Calculations on Mn2RhB2 (space group Cmmm) (+1.5% shear strain between [010] and [001]) with HSE12s yield an average DOS within approximately ±0.2 eV of the Fermi level of 0.222 states/eV per atom, a spin polarisation in the vicinity of the Fermi level of 9.11 % and a highest spin magnetic moment among all atomic sites of 4.143 μB.
Calculations on V2Co3 (space group I4/mmm) with r2SCAN meta-GGA yield an average DOS within approximately ±0.2 eV of the Fermi level of 0.820 states/eV per atom, a spin polarisation in the vicinity of the Fermi level of -9.41 % and a highest spin magnetic moment among all atomic sites of 1.653 μB.
With DFT (PBEsol), we obtain for Zr4Cu3In (space group P4/mmm) an average DOS within approximately ±0.2 eV of the Fermi level of 0.968 states/eV per atom.
Calculations on intermetallic RhSn2 (space group I4/mcm, no. 140) with WC yield an average DOS within approximately ±0.2 eV of the Fermi level of 0.411 states/eV per atom.
Calculations on intermetallic MgIn2 (space group P-62m, no. 189) with r2SCAN+SOC (remark: doubtful) yield an average DOS within approximately ±0.2 eV of the Fermi level of 0.454 states/eV per atom.
Calculations on Sc2C (space group P63/mmc) with MS-B86bl yield an average DOS within approximately ±0.2 eV of the Fermi level of 0.609 states/eV per atom and a relative energy E_rel (reference: R-3m structure) of 59.06 meV per atom.
With r2SCAN meta-GGA, we obtain for SrPdTe (strontium palladium telluride) (space group P-6m2, no. 187) an average DOS within approximately ±0.2 eV of the Fermi level of 0.136 states/eV per atom.
With DFT (PBEsol), we obtain for TiTa5C3 (titanium tantalum carbide) (space group R3, no. 146) an average DOS within approximately ±0.2 eV of the Fermi level of 0.530 states/eV per atom, a modulus of rigidity (Hill average) of 93.41 GPa, a polycrystalline Young's modulus (Hill) of 249.1 GPa, an elastic stiffness coefficient c11 of 484.7 GPa, an elastic stiffness coefficient c12 of 137.1 GPa and an elastic stiffness coefficient c13 of 123.8 GPa.
Calculations on intermetallic HfZrHgIn (space group I4/mmm, no. 139) (at 15 GPa) with r2SCAN+SOC yield an average DOS within approximately ±0.2 eV of the Fermi level of 0.632 states/eV per atom.
With HSEsol, we obtain for intermetallic Zr3Ag2PdAl3 (space group P-62m, no. 189) (on the lattice of Zr3Rh2PdAl3) an average DOS within approximately ±0.2 eV of the Fermi level of 0.347 states/eV per atom.
With PBEsol+SOC, we obtain for Hf3P4 (hafnium phosphide) (space group R-3m, no. 166) (remark: doubtful) an average DOS within approximately ±0.2 eV of the Fermi level of 0.458 states/eV per atom.
Calculations on intermetallic CaLaNiCu (space group Amm2, no. 38) with r2SCAN meta-GGA yield an average DOS within approximately ±0.2 eV of the Fermi level of 0.726 states/eV per atom and a mean magnitude of the group velocity on the Fermi surface of 3.524 10⁵ m/s.
Calculations on TiRuAs (titanium ruthenium arsenide) (space group P-62m, no. 189) with MS-PBEl yield an average DOS within approximately ±0.2 eV of the Fermi level of 0.716 states/eV per atom.
Calculations on TiNiGe (titanium nickel germanide) (space group P-62m, no. 189) with SOGGA yield an average DOS within approximately ±0.2 eV of the Fermi level of 0.657 states/eV per atom.
With DFT-LDA, we obtain for TaAgAl (space group I4mm) an average DOS within approximately ±0.2 eV of the Fermi level of 0.508 states/eV per atom and a mean magnitude of the group velocity on the Fermi surface of 3.935 10⁵ m/s.
Calculations on Hf2NiAl3 (space group R-3m) with DFT-LDA yield an average DOS within approximately ±0.2 eV of the Fermi level of 0.909 states/eV per atom.
Calculations on Ni2AuCu3 (space group P4/mmm) with rSCAN yield an average DOS within approximately ±0.2 eV of the Fermi level of 0.611 states/eV per atom.
Calculations on intermetallic Mg3Pt2Au (space group P4/mmm, no. 123) (-1.5% biaxial strain in the (110) plane) with SCAN yield an average DOS within approximately ±0.2 eV of the Fermi level of 0.215 states/eV per atom.
Calculations on intermetallic Nb8Sn (space group Fmmm, no. 69) with r2SCAN+D3(BJ) yield an average DOS within approximately ±0.2 eV of the Fermi level of 0.975 states/eV per atom.
With r2SCAN meta-GGA, we obtain for intermetallic YPd2Al3 (space group P6/mmm, no. 191) (+3% biaxial strain in the (10-10) plane, other dimensions held) an average DOS within approximately ±0.2 eV of the Fermi level of 0.405 states/eV per atom, a strain energy of 27.97 meV per atom and an avg. in-plane stress (+ = tension) of 7.919 GPa.
Calculations on intermetallic TaHfW3 (space group I4mm, no. 107) with r2SCAN+rVV10 yield an average DOS within approximately ±0.2 eV of the Fermi level of 0.829 states/eV per atom.
With PBEsol+SOC, we obtain for intermetallic Sc2NiGa (space group P4/mmm, no. 123) an average DOS within approximately ±0.2 eV of the Fermi level of 0.639 states/eV per atom.
With r2SCAN+SOC, we obtain for Ba2CuAu (space group R3m) an average DOS within approximately ±0.2 eV of the Fermi level of 0.689 states/eV per atom and a mean magnitude of the group velocity on the Fermi surface of 3.406 10⁵ m/s.
Calculations on NbSi2 (space group Cmcm) (+2.4% biaxial strain in the (001) plane) with DFT-LDA yield an average DOS within approximately ±0.2 eV of the Fermi level of 0.443 states/eV per atom.